DFT results

We ran rSCAN on cubic LaNiO3 and found that its density of electronic states g(E) within roughly 0.2 eV on either side of the Fermi level is 0.235 states/eV per atom.